{"formula": "CoTe2", "sg": "P-3m1, #164", "case": "at the r2SCAN equilibrium geometry", "xc": "LAK", "remark": "without dispersion, so weakly bound layers or chains may lie too far apart", "average carrier speed at the Fermi level [×10⁵ m/s]": 6.72}
{"formula": "Lu4Rh7Ge6", "sg": "Im-3m, #229", "case": "at the r2SCAN equilibrium geometry", "xc": "DFT (PBEsol)", "average carrier speed at the Fermi level [×10⁵ m/s]": 3.56}
{"formula": "SrPdTl2", "sg": "Cmcm, #63", "case": "r2SCAN cell and atomic positions, with b > c > a", "xc": "DFT (PBEsol)", "average carrier speed at the Fermi level [×10⁵ m/s]": 6.45}
{"formula": "SrPtSi", "sg": "P213, #198", "case": "at the r2SCAN equilibrium geometry", "xc": "r2SCAN meta-GGA", "average carrier speed at the Fermi level [×10⁵ m/s]": 6.24}
{"formula": "FeAl6", "sg": "Cmcm, #63", "case": "structure optimized with r2SCAN, axes chosen so that c > a > b", "xc": "HSE06 hybrid DFT", "average carrier speed at the Fermi level [×10⁵ m/s]": 6.13}
{"formula": "Y5Ir3", "sg": "P63/mcm, #193", "case": "at the r2SCAN equilibrium geometry", "xc": "LAK", "remark": "the structure isn't fully relaxed", "average carrier speed at the Fermi level [×10⁵ m/s]": 3.02}
{"formula": "ZrNbP", "sg": "Pnma, #62", "case": "structure optimized with r2SCAN, axes chosen so that c > a > b", "xc": "DFT (PBEsol)", "average carrier speed at the Fermi level [×10⁵ m/s]": 3.96}
{"formula": "YIr3B2", "sg": "P6/mmm, #191", "case": "at the r2SCAN equilibrium geometry", "xc": "DFT (PBEsol)", "average carrier speed at the Fermi level [×10⁵ m/s]": 5.94}
{"formula": "Ni13In9", "sg": "C2/m, #12", "case": "relaxed using the r2SCAN functional, b the shortest axis and a the longest", "xc": "HSE06 hybrid DFT", "average carrier speed at the Fermi level [×10⁵ m/s]": 4.99}
{"formula": "Sr2Au6Zn3", "sg": "R-3c, #167", "case": "at the r2SCAN equilibrium geometry", "xc": "DFT (PBEsol)", "average carrier speed at the Fermi level [×10⁵ m/s]": 6.91}
{"formula": "Pt3Ga", "sg": "I4/mcm, #140", "case": "at the r2SCAN equilibrium geometry", "xc": "DFT (PBEsol)", "remark": "the lattice has imaginary phonons at 295 K in one or more functionals", "average carrier speed at the Fermi level [×10⁵ m/s]": 4.09}
{"formula": "YPb2", "sg": "Cmcm, #63", "case": "r2SCAN-relaxed structure, c < a < b", "xc": "LAK", "average carrier speed at the Fermi level [×10⁵ m/s]": 8.80}
{"formula": "Bi9I2", "sg": "P21/m", "case": "r2SCAN structure, axes b < a < c", "xc": "HSE06 hybrid DFT", "remark": "without dispersion, so weakly bound layers or chains may lie too far apart", "average carrier speed at the Fermi level [×10⁵ m/s]": 5.41}
{"formula": "RbAu5", "sg": "P6/mmm", "case": "r2SCAN structure", "xc": "DFT (PBEsol)", "average carrier speed at the Fermi level [×10⁵ m/s]": 9.60}
{"formula": "Li2Si", "sg": "R-3m, #166", "case": "at the r2SCAN equilibrium geometry", "xc": "r2SCAN meta-GGA", "average carrier speed at the Fermi level [×10⁵ m/s]": 8.11}
{"formula": "Pt2ZrIn", "sg": "Fm-3m, #225", "case": "at the r2SCAN equilibrium geometry", "xc": "r2SCAN meta-GGA", "remark": "the lattice has imaginary phonons at 295 K in one or more functionals", "average carrier speed at the Fermi level [×10⁵ m/s]": 6.91}
{"formula": "BaRh2Ge2", "sg": "I4/mmm, #139", "case": "at the r2SCAN equilibrium geometry", "xc": "r2SCAN + spin-orbit coupling", "average carrier speed at the Fermi level [×10⁵ m/s]": 6.30}
{"formula": "V2Al5Ge5", "sg": "Cmcm", "case": "r2SCAN structure, axes a < c < b", "xc": "DFT (PBEsol)", "average carrier speed at the Fermi level [×10⁵ m/s]": 3.98}
{"formula": "rock-salt HfC", "sg": "Fm-3m, #225", "case": "at the r2SCAN equilibrium geometry", "xc": "LAK", "average carrier speed at the Fermi level [×10⁵ m/s]": 8.06}
{"formula": "body-centered cubic Tl", "case": "at the r2SCAN equilibrium geometry", "xc": "r2SCAN + spin-orbit coupling", "remark": "the lattice has imaginary phonons at 295 K in one or more functionals", "average carrier speed at the Fermi level [×10⁵ m/s]": 13.3}
{"formula": "stannite-type Cu2ZnGeTe4", "case": "at the r2SCAN equilibrium geometry", "xc": "r2SCAN meta-GGA", "remark": "without dispersion, so weakly bound layers or chains may lie too far apart; its Fermi surface is small, so slight doping could change this greatly; it has a gap, or nearly one, in some functional, so may be no metal", "average carrier speed at the Fermi level [×10⁵ m/s]": 3.11}
{"formula": "Sc2MgGa2", "sg": "P4/mbm", "case": "r2SCAN structure", "xc": "LAK", "average carrier speed at the Fermi level [×10⁵ m/s]": 4.15}
{"formula": "costibite CoSbS", "case": "r2SCAN-relaxed structure, a < b < c", "xc": "r2SCAN meta-GGA", "remark": "its Fermi surface is small, so slight doping could change this greatly; it has a gap, or nearly one, in some functional, so may be no metal", "average carrier speed at the Fermi level [×10⁵ m/s]": 1.78}
{"formula": "Cu2As", "sg": "P4/nmm, #129", "case": "at the r2SCAN equilibrium geometry", "xc": "DFT (PBEsol)", "average carrier speed at the Fermi level [×10⁵ m/s]": 8.26}
{"formula": "TaNiAs", "sg": "Pnma, #62", "case": "structure optimized with r2SCAN, axes chosen so that c > a > b", "xc": "LAK", "average carrier speed at the Fermi level [×10⁵ m/s]": 5.21}
{"formula": "ordered Mg0.5Cd0.5Ag", "sg": "Fm-3m, #225", "case": "at the r2SCAN equilibrium geometry", "xc": "DFT (PBEsol)", "average carrier speed at the Fermi level [×10⁵ m/s]": 14.0}
{"formula": "antiperovskite Sc3SnC", "case": "at the r2SCAN equilibrium geometry", "xc": "r2SCAN meta-GGA", "average carrier speed at the Fermi level [×10⁵ m/s]": 3.63}
{"formula": "LuPd2Si", "sg": "Pnma, #62", "case": "r2SCAN-relaxed structure, c < b < a", "xc": "r2SCAN + spin-orbit coupling", "average carrier speed at the Fermi level [×10⁵ m/s]": 4.01}
{"formula": "Ti2CS", "sg": "P63/mmc", "case": "r2SCAN structure", "xc": "DFT (PBEsol)", "average carrier speed at the Fermi level [×10⁵ m/s]": 4.32}
{"formula": "Ni3Sn-type LaAl3", "sg": "P63/mmc, #194", "case": "at the r2SCAN equilibrium geometry", "xc": "LAK", "average carrier speed at the Fermi level [×10⁵ m/s]": 6.24}
{"formula": "D022 HfGa3", "sg": "I4/mmm, #139", "case": "at the r2SCAN equilibrium geometry", "xc": "r2SCAN meta-GGA", "average carrier speed at the Fermi level [×10⁵ m/s]": 9.44}
{"formula": "HfRhSn", "sg": "P-62m, #189", "case": "at the r2SCAN equilibrium geometry", "xc": "LAK", "average carrier speed at the Fermi level [×10⁵ m/s]": 5.22}